First-principles data

| Crystal | Space group | System | Functional | Remark | Result |
|---|---|---|---|---|---|
| O adatom on Ag(110) | - | - | r²SCAN+rVV10 | - | d$_{TS}$(ad–Ag), shortest, lowest-barrier hop 2.18 Å; transition-state height above the clean surface's topmost atom, for the lowest-barrier hop 0.53 Å; Bader partial charge at the lowest-barrier hop's transition state -0.98 e; absolute value of the Hirshfeld-projected spin moment on the adatom, easiest-hop TS 0.00 μ_B |
| Ti(CH$_{3}$)–Cl bond-breaking step Ti(CH$_{3}$)Cl* → Ti(CH$_{3}$)* + Cl* on Al-terminated Al$_{3}$Ti(110) with 5.7 Al(CH$_{3}$) nm⁻² preadsorbed | - | 1.4 nm² cell | harmonic transition-state theory on optB88-vdW//rev-vdW-DF2 | the same calculation in rev-vdW-DF2 missed its lab check on clean surfaces' barriers; the layer has a lower arrangement that the search missed; the barrier may be too high, as the path starts above the reactants' lowest state; the layer rearranges into a higher form than its reference, and a lower one may exist; the search may have missed a lower arrangement of the layer | log10 k$_{fwd}$ (s⁻¹) at 200 °C 3.8; log10 k$_{fwd}$ (s⁻¹) at 300 °C 5.4; log10 k$_{fwd}$ (s⁻¹) at 400 °C 6.5 |
| cubic MgO | No. 225 | Mg-site vacancy paired with a substitutional Ga impurity at the Mg site, in its lowest form at each charge | HSEsol | the supercell may bias an open shell's anisotropy; not checked against measurements | lowest principal elastic dipole moment at charge +1 and E$_{F}$ = E$_{v}$ (positive sign: defect expands the lattice) -1.1 eV; second-largest principal value of the elastic dipole tensor P$_{ij}$ at q = +1 with the Fermi level at the valence band edge (positive sign for expansion) 0.6 eV; maximum eigenvalue of the elastic dipole tensor P$_{ij}$ for q = +1 and E$_{F}$ = E$_{VBM}$ (positive = expansive) 1.8 eV |
| aqueous cleavage of the Zn-O bond of Zn(OH)(H2O)2-OGa(OH)2(H2O) (a cluster model of an oxide of In, Ga, Zn or Sn, such as IGZO or ITO) by HF with H3O⁺ | - | 3 further explicit waters, etchant at 1 mol/L, its parts already together, a path on which the metal first binds the new group | ωB97M-V/SMD//B3LYP-D4 | this method missed its lab check; the metal has fewer neighbors than in many solids, so may react far more easily than its film; the metal may hold too few waters; ωB97M-V's barriers on metals are below measured ones; forms with a further bridge, which can be much lower, were left out | ΔG‡ at 25 °C (maximum rise in G from the reactants or any prior minimum) 31.1 kJ/mol; log10 of the Eyring rate constant per bond (s⁻¹) at 25 °C and 1 M preassociated etchant 7.3 |
| Br at the Σ3 symmetric tilt boundary with (111) boundary plane and [1$\bar{1}$0] tilt axis in fcc Cu | - | substituting for Cu on the boundary plane, one solute atom per 0.66 nm² | r2SCAN | this method missed its lab check | segregation energy relative to a substitutional site in bulk Cu (negative = favorable segregation) 0.03 eV |
| ZnSe (F-43m) with Al on 3.12% of the Zn sites (6.9×10²⁰ cm⁻³) | - | periodic array of neutral dopants, at the undoped r2SCAN lattice, no spin-orbit coupling | HSE06 on r²SCAN geometries | not checked against measurements; the sampled k-points may miss some valleys | Fermi energy E$_{F}$ above the conduction-band minimum (CBM) 1.201 eV |
| hydrogenated amorphous silicon carbonitride (a-SiCN:H, 21 at.% H, Si$_{46}$N$_{32}$C$_{26}$H$_{28}$ cell) | - | reaction Si-H + H2 → Si-H + H2 of one molecule with one Si-H bond, at the bond with the lowest transition state found | rev-vdW-DF2 on r²SCAN+rVV10 geometries | barely checked against measurements; the glass is a bond-switching model; this glass's gap and easiest reactions may be those of defects; probably about 0.2 eV too low, to judge by coupled cluster on molecules | activation barrier ΔE‡ referenced to the molecule's most stable precursor state at the bond 2.29 eV |
| amorphous GaZnO_x (Ga/Zn = 5/1) | - | O atom (bonded to 1 Ga and 2 Zn at 1.82 to 1.91 Å), defect-free, quenched sample 5 | r2SCAN | such values missed their lab check; a learned potential made the glass | ¹⁷O NMR quadrupolar coupling parameter C_Q 5.00 MHz; η$_{Q}$ 0.56 |
| Si$_{3}$H$_{8}$* → SiH$_{3}$SiH$_{2}$* + SiH$_{3}$* on silicon-terminated C54-TiSi$_{2}$(111) with 3.7 preadsorbed N(CH$_{3}$)$_{2}$/nm² | - | 1.36 nm² cell | rev-vdW-DF2 | this method missed its lab check on clean surfaces' barriers; the layer rearranges into a higher form than its reference, and a lower one may exist; a lower path, on which other bonds change too, may exist | E$_{a}$,rev (from separately adsorbed products) 1.33 eV |
| hydroxylated monoclinic HfO$_{2}$($\bar{1}$11) surface (2.3 terminal OH/nm², 2.3 bridging OH/nm²) | - | Cl atom (bonded to Si; accepting an H bond from O) of intact adsorbed SiMe2Cl2, coverage 0.76 per nm² | HSE06 ΔSCF on r²SCAN+rVV10 geometries | its lab check passed, but had no case like this; partly dissociated, with a bond stretched by over 18%; at best metastable, as a reacted form is lower | Cl 2p3/2 binding energy (referenced to the vacuum level of the adsorbate-free surface, calibrated to one measured line) 204.12 eV |
| orthorhombic YCoSi$_{2}$ | No. 63 | (001) top surface, current along [100], single crystal with fully diffuse surfaces | r²SCAN + a Boltzmann size-effect model | not checked against measurements; its bulk resistivity comes from a calculation that missed its lab check | 295 K resistivity of a square nanowire, 5 nm × 5 nm cross-section 40.5 uOhm cm; 295 K resistivity of a square nanowire, 10 nm × 10 nm cross-section 29.9 uOhm cm; 295 K resistivity of a square nanowire, 20 nm × 20 nm cross-section 24.7 uOhm cm |
| 2H-AlN | - | substitutional C impurity at the N site, charge +5, C relaxed off the site, like an interstitial beside a vacancy, no free-carrier scattering, averaged over directions | r²SCAN + T-matrix and Boltzmann transport | this method missed its lab check on dopants that give free carriers; the defect's scattering is probably a little low | defect concentration giving Δκ$_{L}$/κ$_{L}$,0 = −10% at 300 K 2.1e+18 per cm³; defect concentration giving Δκ$_{L}$/κ$_{L}$,0 = −50% at 300 K 2.7e+19 per cm³ |
| cubic Y$_{2}$O$_{3}$ | No. 206 | substitutional Hf impurity at the Y site paired with a substitutional Al impurity at the Y site, charge +1, on the Y site with 6 O at 2.25 to 2.33 Å and the Y site with 6 O at 2.28 Å | r2SCAN | - | Bader atomic charge at a single O site (distance to defect centre: 1.6 Å) -1.40 e; Bader atomic charge at a single O site (distance to defect centre: 1.7 Å) -1.39 e; average Bader charge of 2 O atoms 2.5 Å from the defect center -1.56 e; Bader atomic charge at a single O site (distance to defect centre: 2.8 Å) -1.44 e; Bader atomic charge at a single O site (distance to defect centre: 2.9 Å) -1.57 e; average Bader charge of 2 Y atoms 2.9 Å from the defect center 2.21 e |
| decomposition of surface-bound CH$_{3}$CH$_{2}$I to surface-bound CH$_{2}$CH$_{2}$I and H on Mo(110) with 1.8 coadsorbed CH$_{2}$CHCHCH$_{2}$ per nm² | - | 1.12 nm² cell | harmonic transition-state theory on r²SCAN+rVV10//rev-vdW-DF2 | the same calculation in rev-vdW-DF2 missed its lab check on clean surfaces' barriers; an adsorbed state may be short-lived; the layer has a lower arrangement that the search missed; the saddle is mainly another motion than the bond's breaking; further bonds break past the saddle | log10(k$_{rev}$/s⁻¹) at 300 °C, per site at unit coverages 6.1 |
| the reaction Ir(hfac)(CO)2* → Ir(CF3C(O)CC(CF3)O)(CO)2* + H* on Ir(211) precovered with 4.4 Al per nm² | - | 1.82 nm² cell, hfac: hexafluoroacetylacetonate | rev-vdW-DF2 | this method missed its lab check on clean surfaces' barriers; the barrier may be too high, as the path starts above the reactants' lowest state | apparent activation energy relative to the gas-phase reactant -4.08 eV |
| reaction Hf(MeCp)(NH)* → Hf(NH)* + (MeCp)* on Hf/N-terminated HfN(100) | - | - | harmonic transition-state theory on optB88-vdW//rev-vdW-DF2 | the same calculation in rev-vdW-DF2 missed its lab check on barriers; close to its periodic image, so may depend on the cell's size | log10 k$_{fwd}$ (s⁻¹) at 200 °C -6.6; log10 k$_{fwd}$ (s⁻¹) at 300 °C -3.4; log10 k$_{fwd}$ (s⁻¹) at 400 °C -1.1; log10(k$_{rev}$/s⁻¹) at 300 °C, per site at unit coverages 4.3 |
| non-crystalline In–Ga–Zn oxide with [In]:[Ga]:[Zn] = 2:1:1 | - | Zn atom (bonded to 4 O at 1.89 to 2.01 Å), defect-free, quenched sample 8 | r2SCAN | such values missed their lab check; a learned potential made the glass | ⁶⁷Zn C_Q -20.3 MHz; η$_{Q}$ 0.47 |
| the product complex of the gas-phase ligand exchange AlHF2 + SiH4 → AlH2F + SiH3F | - | singlet | ωB97X-D3(BJ) | - | Si–F separation for the bond created by the reaction 1.68 Å; silicon-fluorine bond order from Mayer analysis for the bond that the reaction forms 0.80 |
| polar orthorhombic (Pca21) Hf0.25Zr0.75O2 with Sc on 12.5% of the cation sites and compensating vacancies on 3.12% of the O sites | - | stress-free, one quasi-random Zr21Hf7Sc4O62 cell, single domain, axis 1 the long one and 3 along the polarization as counted from fluorite | PBEsol | not checked against measurements | stiffness tensor element c$_{11}$ 303 GPa; stiffness tensor element c$_{22}$ 374 GPa; stiffness tensor element c$_{33}$ 386 GPa; stiffness tensor element c$_{23}$ 130 GPa; stiffness tensor element c$_{13}$ 101 GPa; stiffness tensor element c$_{12}$ 135 GPa |
| gaseous IrFCl3 | - | name: trichlorofluoroiridium | G0W0@ωB97X-D3(BJ)//ωB97X-D3(BJ) | not checked against measurements | negative of the energy of occupied level 25 relative to vacuum, counted from the highest, degenerate levels grouped 17.0 eV; negative of the energy of occupied level 26 relative to vacuum, counted from the highest, degenerate levels grouped 17.5 eV; negative of the energy of occupied level 27 relative to vacuum, counted from the highest, degenerate levels grouped 25.4 eV; negative of the energy of occupied level 28 relative to vacuum, counted from the highest, degenerate levels grouped 26.1 eV; negative of the energy of occupied level 29 relative to vacuum, counted from the highest, degenerate levels grouped 35.9 eV |
| Si0.5Ge0.5(100)-(2×1), with one H on each dimer atom, then modified (H replaced by Cl: 4.9 per nm²) | - | recoil ejection of GeCl from the surface, kick along the outward normal to the group GeCl as a whole, which has 2 Ge-Si and 1 Ge-Ge bonds to the surface and whose Ge lies 2.10 Å below the highest atom, 1.22 nm² cell at 0 K, one trajectory after a recoil of 7.221 eV | r²SCAN molecular dynamics | - | magnetisation integrated within the GeCl group's atomic spheres at t = 16.19 fs 0.00 μ_B; magnetisation integrated within the GeCl group's atomic spheres at t = 31.59 fs 0.00 μ_B; magnetisation integrated within the GeCl group's atomic spheres at t = 51.39 fs 0.00 μ_B; magnetisation integrated within the GeCl group's atomic spheres at t = 75.59 fs 0.09 μ_B; magnetisation integrated within the GeCl group's atomic spheres at t = 104.19 fs 0.00 μ_B; magnetisation integrated within the GeCl group's atomic spheres at t = 139.39 fs 0.00 μ_B |
| GaN | P63mc | ordered alloy with Si on 1 of 8 Ga sites, wurtzite structure, neutral Ga7SiN8 cell of symmetry P3m1, in tension along [0001], other stresses relaxed | r2SCAN | - | Cauchy stress at 1% tensile strain 2.96 GPa; Cauchy stress at 2.5% tensile strain 7.42 GPa; Cauchy stress at 5% tensile strain 14.3 GPa; Cauchy stress at 7.5% tensile strain 19.8 GPa; Cauchy stress at 10% tensile strain 23.1 GPa; Cauchy stress at 11.9% tensile strain 23.9 GPa |
| F-covered Nb(110) at a coverage of 6.5 F atoms/nm², starting from the clean surface | - | reaction 1/2 F2(g) → F(surface), 0.92 nm² cell | RPBE//r²SCAN+rVV10 | r2SCAN+rVV10 missed its lab check | mean energy of reaction for building up this coverage from zero -4.40 eV; interval-averaged reaction energy (coverage from 4.3/nm² to the current coverage) -4.44 eV |
| (001) SnF$_{4}$ | - | ligand transfer F* + AlCl(CH3)2 → Cl* + AlF(CH3)2, which hands Cl to a top Sn atom (originally bonded to 6 F), 1.65 nm² cell | transition-state theory on r²SCAN+rVV10 | this method missed its lab check on barriers; a higher saddle may lie on the way; the products lie above the transition state | log10 k$_{ads}$→TS (s⁻¹) at 150 °C, adsorbed state as reactant 9.1; log10 k$_{ads}$→TS (s⁻¹) at 250 °C, adsorbed state as reactant 9.8; log10 k$_{ads}$→TS (s⁻¹) at 350 °C, adsorbed state as reactant 10.2 |
| baddeleyite (ZrO$_{2}$) | - | substitutional Ti impurity at the Zr site paired with a substitutional F impurity at the O site, charge -1, spin 1, on the O site with 3 Zr at a mean 2.09 Å, about C1 symmetry, nucleus: Ti with 6 O at 2.14 to 2.29 Å and 1 F at 2.20 Å, part of the defect and with the most spin | r²SCAN on HSE06 geometries | - | spin density integrated over the atom's Voronoi cell 1.482 electrons |
| aqueous-phase reaction of H$_{3}$PO$_{4}$ with Sn(OH)$_{3}$(OSiF$_{3}$) to form SiF$_{3}$(OP(O)(OH)$_{2}$) and Sn(OH)$_{4}$ | - | undissociated molecules at 1 mol/L in pure water, no explicit solvent | ωB97M-V/SMD//B3LYP-D4 | checked against only a few measurements | Gibbs free energy of reaction at 25 °C 25.7 kJ/mol; electronic reaction energy ΔE 31.6 kJ/mol |
| the aqueous conversion of [Bi(C5H7O2)(OH)(H2O)2]⁺ (roughly square pyramidal, singlet, ligand bound by 2 carbonyl O) to [Bi(C5H7O2)(OH)(H2O)]⁺ (seesaw, singlet, ligand bound by 2 carbonyl O) | - | balanced by liquid water; ligand, in any protonation state: acetylacetonate | ωB97M-V/SMD//B3LYP-D4 with no outer waters | not checked against measurements | standard Gibbs free energy change at 25 °C -1.5 kJ/mol |
| monoclinic Ga$_{2}$O$_{3}$ | - | substitutional Be impurity at the Ga site paired with a substitutional Be impurity at the Ga site, charge -1, spin 1/2, on the Ga site with 4 O at a mean 1.84 Å and the Ga site with 4 O at a mean 1.84 Å, about Cs symmetry, nucleus: Ga with 6 O at 1.94 to 2.06 Å, 3.22 Å from the atom with the most spin | PBEsol on HSE06 geometries | - | e²qQ/h for ⁶⁹Ga 7.26 MHz; spin density integrated over the atom's Voronoi cell -0.001 electrons |
| amorphous InZnO_x (In/Zn = 5/1) | - | In atom (bonded to 6 O at 2.12 to 2.28 Å), defect-free, quenched sample 7 | HSE06 on r²SCAN geometries | such values missed their lab check, which had only other elements; a learned potential made the glass | indium-115 quadrupolar coupling C_Q -155 MHz |
| H at an interstitial site in amorphous Sn-Zn oxide (Sn:Zn = 1:2 at. ratio) | - | 154-atom sample no. 5, Fermi level at the conduction band minimum, against ½H2 | DD-PBE0 | a learned potential made the glass; the activation energy is too high, to judge by measurements on In-Ga-Zn oxides | ΔE$_{f}$(min) + ΔE$_{m}$(long-range) for charge state +1 0.56 eV |
| reaction Ru(Me-amd)(CO)* → Ru(Me-amd)* + CO* on Al/Ru-terminated RuAl(110) | - | Me-amd: N,N'-dimethylacetamidinate | r²SCAN+rVV10//rev-vdW-DF2 | the same calculation in rev-vdW-DF2 missed its lab check; the slab's lower magnetic state isn't used | energy barrier for the surface reaction from the adsorbed initial state 0.56 eV |
| non-crystalline In–Ga–Zn oxide with [In]:[Ga]:[Zn] = 2:3:1 | - | O atom (neighbours Ga at 1.83 Å (which has 4 O), Zn at 1.95 Å (4 O), Zn at 1.98 Å (4 O); 2.85 Å from the defect) at an O vacancy with one H 3.9 Å away (charge -1; as H on metal; the missing O was bonded to 1 In, 2 Ga and 1 Zn; the metals nearest to the vacant site are Zn at 1.5 Å, Ga at 1.8 Å, Ga at 2.1 Å, Zn at 2.6 Å and In at 3.6 Å) | r2SCAN | not checked against measurements; a learned potential made the glass; metals trap two of the electrons, and in HSE06 such forms are almost never as stable as charge +1; without the cell's charged background, about 0.2 eV higher per unit of positive charge; with the core hole its sign may differ | initial-state ΔBE(O 1s) vs. the O mean in the defect-free film -0.34 eV; O 1s binding energy shift without final-state effects, relative to the same atom in the absence of the defect -0.96 eV |